First-principles data

ZrGe₂Si₃O₁₂ (P1, #1); rVV10 (remark: doubtful: it includes the strain energy of another functional's geometry); energy relative to the composition-weighted average of GeSiO₄ and ZrSiO₄ in their P2 forms: -0.485 meV/atom
Zr2GeSi3O12 (P2); r2SCAN (remark: doubtful: the cell and its end members may not have kept one structure); energy relative to the composition-weighted average of GeSiO₄ and ZrSiO₄ in their P2 forms: -31.12 meV/atom